DFT-PBEsol run on MgZn2S2Te in Imm2, (100) facet, t_film = 10.0 Å finished: conduction band minimum below the vacuum level = 3.6 eV
rVV10 run on ScHf3Te8 in C2/m finished: E_f = -0.8 eV/atom